Simulation summary

GGA-PBEsol gives neutral antisite Ta on the Al sublattice in titanium tantalum aluminum carbide TiTa₅Al₂C₄ [P3̄m1, #164] (48-atom supercell) a density of electronic states g(E) within roughly 0.4 eV on either side of the Fermi level of 0.296 states/eV per atom.
HSE predicts that a (100) film of LaZn2GaAl (about 10 Å thick ({100} on the underlying tetragonal axes)) has a density of electronic states g(E) within roughly 0.2 eV on either side of the Fermi level of 0.465 states/eV per atom.
LDA predicts that Cd incorporated on the Pd sublattice (12-fold site) in strontium palladium phosphide SrPd₃P [C2/m, #12] (sublattice concentration 1/18) has a density of electronic states g(E) within roughly 0.4 eV on either side of the Fermi level of 0.402 states/eV per atom.
r²SCAN gives a (100) surface slab of hafnium zirconium cobalt arsenide HfZrCoAs (≈10-Å-thick layer with the outermost As substituted by P, indices in the ordered crystal's lattice basis) a net magnetic moment μ of 0.08 μB/atom.
r²SCAN predicts that Y₂PdGa intermetallic [Fm3̄m, #225] has a density of electronic states g(E) within roughly 0.2 eV on either side of the Fermi level of 0.612 states/eV per atom and a mean carrier speed at the Fermi energy of 4.868 10⁵ m/s.
HSE predicts that a (010) surface slab of Ti₄In intermetallic (t_film ≈ 8 Å, surface ∥ parent {001}_tet) has a calculated band gap of 0.00 eV.
r2SCAN+rVV10 predicts that Cd incorporated on the In sublattice (site 2 of 2) in ε-InSe [P6̄m2, #187] (sublattice concentration 1/16) (remark: doubtful) has an energy of substitution of 0.83 eV.
r2SCAN+SOC predicts that V₄GeSiN₂ [P6̄m2, #187] has a density of electronic states g(E) within roughly 0.4 eV on either side of the Fermi level of 0.741 states/eV per atom.
r²SCAN predicts that Pd₄RbK₇S₄Se₄ [P1, #1] has an alloy formation enthalpy from the Cm parent compounds Rb₂PdSSe and K₂PdSSe of 1.628 meV per atom.
PET-OMat-S (machine-learned potential) gives a (010) slab of Nb₃WMo₂ intermetallic [Cm, #8] (6.4 Å thick film) a γ_surf of 2.93 J m-2.
GGA-PBEsol predicts that Se substituting for Te in Zr3Te [P4/mmm] (1 in 8) has an energy of substitution of -0.20 eV.
LDA gives a neutral Cu interstitial in rubidium chromium selenide RbCrSe₂ [R3m, #160] (28-atom supercell) a calculated largest eigenvalue gap in the neighborhood of the Fermi level of 0.583 eV and a calculated electronic gap between occupied and empty levels of 0.017 eV.
BLYP gives a (100) surface slab of yttrium gold silicide Y₂AuSi₂ (thickness ≈ 10 Å, indices referred to the ordered cell) a density of electronic states g(E) within roughly 0.2 eV on either side of the Fermi level of 0.537 states/eV per atom.
BEEF-vdW predicts that a neutral Sn-on-Rh antisite in La3Rh2PtSn3 [P31m] (27-atom cell) has a density of electronic states g(E) within roughly 0.4 eV on either side of the Fermi level of 0.414 states/eV per atom.
HSE predicts that Cd incorporated on the In sublattice in chalcopyrite InAgS₂ (sublattice concentration 1/8) (remark: doubtful: it includes the strain energy of another functional's geometry) has an energy of substitution of 1.59 eV.
r²SCAN predicts that KHO [P2₁/c, #14] has a shortest nearest-neighbor distance of 0.973 angstrom.
r²SCAN gives a (110) slab of titanium molybdenum nitride TiMoN [I4₁md, #109] (5.9 Å thick film) a γ_surf of 2.84 J m-2.
r2SCAN+D3(BJ) gives a (100) slab of Zn₇Al intermetallic [I4/mmm, #139] (5.8 Å thick film) a calculated band gap of 0.00 eV.
r²SCAN predicts that S incorporated on the O sublattice (next to 1 Mn) in strontium ruthenium manganese oxide Sr₄RuMnO₈ [Cmmm, #65] (sublattice concentration 1/16) (remark: not the ground state) has an a-axis lattice constant of 5.559 angstrom, a b of 12.72 angstrom, a lattice constant c of 5.554 angstrom, a mean dopant–nearest-neighbour distance of 2.315 angstrom and a lattice volume change on a per-atom basis of 4.132 %.
HSE gives a (100) slab of hafnium zirconium cobalt silicide HfZrCoSi₂ [I4̄m2, #119] (3.8 Å thick film) a calculated band gap of 0.00 eV.
MACE-MPA-0 (machine-learned potential) predicts that Ti₅CuNi₂ intermetallic [I4/mmm, #139] has a G_VRH of 38.81 GPa, a Hill-averaged Young's modulus of 105.8 GPa, a highest Gamma-point phonon wavenumber of the calculated cell of 258.3 cm-1, a VRH Poisson's ratio of 0.363, a polycrystalline P-wave velocity of 5.458 km/s and a polycrystalline transverse sound velocity of 2.529 km/s.
GGA-PBEsol gives the (110) surface of Ti4RuCoCu2 [P4mm] (4.3 Å film) a calculated band gap of 0.00 eV.
WC gives a (0001) surface slab of Fe₂Co₃ intermetallic (around 8 Å thick, {111} surface in the parent cubic setting, substitutional Ni on the outermost Co sites) a density of electronic states g(E) within roughly 0.2 eV on either side of the Fermi level of 0.924 states/eV per atom, a DOS spin polarization near EF of -71.53 % and a maximum site-projected spin moment of 2.737 μB.
r2SCAN+rVV10 predicts that Fe incorporated on the Pd sublattice in BaPdAg₂In₄ intermetallic [R3̄m, #166] (sublattice concentration 1/4) has a density of electronic states g(E) within roughly 0.4 eV on either side of the Fermi level of 0.388 states/eV per atom, a DOS spin polarization near EF of -1.49 % and a maximum site-projected spin moment of 2.705 μB.
HSE predicts that Cr incorporated on the W sublattice in manganese tungsten nitride MnWN₂ [P6₃/mmc, #194] (sublattice concentration 1/8) (remark: doubtful: it includes the strain energy of another functional's geometry) has an energy of substitution of 1.43 eV.
GGA-PBEsol gives Co₄NiCu intermetallic [P3m1, #156] (remark: without LO-TO splitting) a highest phonon wavenumber at q = 0 (without LO–TO splitting) of 301 cm-1.
EAM (force field) predicts that Pd₈Au₃ intermetallic [C2/m, #12] has a wavenumber of the lowest-lying optical phonon at the Brillouin zone centre (negative if imaginary) of 51.18 cm-1.
LDA gives a (001) slab of barium antimonide Ba₅Sb₄ [Cmce, #64] (9.0 Å thick film) an ionisation energy of 2.29 eV.
SOGGA predicts that a neutral Sc-on-Sb antisite (site 1 of 3) in Sc4Sb3Se [Pmm2] (32-atom cell, from the pure elements) (remark: doubtful: it includes the strain energy of another functional's geometry) has an energy of formation of 3.57 eV.
r²SCAN predicts that the (10-10) surface of Pb3Sn3S2Se4 [P-3m1] (3.6 Å film) has an average distance from each atom to its closest neighbor of 2.665 angstrom, a film thickness t from the outermost nuclear positions of 4.459 angstrom and a shortest nearest-neighbor distance of 2.527 angstrom.
r2SCAN+rVV10 gives NbCr2Se5S [Cm] a net magnetic moment μ of 0.58 μB/atom.
r²SCAN predicts that Zr6NO [R-3] has a density of electronic states g(E) within roughly 0.4 eV on either side of the Fermi level of 0.636 states/eV per atom.